{"formula": "Mn3Fe2IrSi6", "sg": "#12", "xc": "r2SCAN", "density of states within about 0.4 eV of the Fermi level [states/eV per atom]": 0.582, "shear modulus (Hill average) [GPa]": 110.9, "Young's modulus (Hill average) [GPa]": 292.4, "transverse speed of sound in a polycrystal [km/s]": 3.692, "elastic Debye temperature [K]": 556.1}
{"formula": "ordered FeCoSi0.25Ge0.75", "sg": "#6", "xc": "HSE06", "density of states within about 0.4 eV of the Fermi level [states/eV per atom]": 0.306, "spin polarisation near the Fermi level [%]": -24.00, "largest spin moment on one atom [μB]": 3.071}
{"formula": "NbW3S3Se5", "sg": "P3m1", "case": "at 2 GPa", "xc": "LDA", "density of states within about 0.4 eV of the Fermi level [states/eV per atom]": 0.230}
{"formula": "Fe3Ga2Si4", "sg": "#63", "xc": "PBEsol", "density of states within about 0.4 eV of the Fermi level [states/eV per atom]": 0.355, "shear modulus (Hill average) [GPa]": 107.6, "Young's modulus (Hill average) [GPa]": 270.7, "Poisson's ratio (Hill average)": 0.258, "longitudinal speed of sound in a polycrystal [km/s]": 7.220, "transverse speed of sound in a polycrystal [km/s]": 4.122}
{"formula": "Zr8Ru3Pd", "sg": "#123", "xc": "r2SCAN", "density of states within about 0.4 eV of the Fermi level [states/eV per atom]": 0.819, "shear modulus (Hill average) [GPa]": 60.64, "Young's modulus (Hill average) [GPa]": 158.8, "elastic constant C11 [GPa]": 252.8, "elastic constant C12 [GPa]": 90.26, "elastic constant C13 [GPa]": 96.94}
{"formula": "C10H6F2AuI4N2", "sg": "#2", "xc": "HSE06+D3(BJ)", "remark": "doubtful: the average over energy may be far from the value at the Fermi level itself, and can even change the other way", "density of states within about 0.4 eV of the Fermi level [states/eV per atom]": 0.107}
{"formula": "ZrW2AlC2", "sg": "P63/mmc", "case": "on the lattice of TiW2AlC2", "xc": "TASK", "density of states within about 0.4 eV of the Fermi level [states/eV per atom]": 0.379}
{"formula": "Ti2NbAl9", "sg": "#12", "case": "(001) plane strained biaxially by +2%", "xc": "LDA", "density of states within about 0.4 eV of the Fermi level [states/eV per atom]": 0.361}
{"formula": "SnSi2", "sg": "#53", "case": "+3% axial strain in the [010] direction", "xc": "LAK", "density of states within about 0.4 eV of the Fermi level [states/eV per atom]": 0.115}
{"formula": "Pt2NiAgCo8", "sg": "#10", "case": "+1% axial strain in the [010] direction", "xc": "BEEF-vdW", "density of states within about 0.4 eV of the Fermi level [states/eV per atom]": 1.068, "spin polarisation near the Fermi level [%]": -69.86, "largest spin moment on one atom [μB]": 1.743}
{"formula": "Pd2In", "sg": "Pnma", "xc": "r2SCAN", "density of states within about 0.4 eV of the Fermi level [states/eV per atom]": 0.385}
{"formula": "Li2MgY3S6", "sg": "C2/m", "xc": "vdW-DF-cx", "density of states within about 0.4 eV of the Fermi level [states/eV per atom]": 0.223}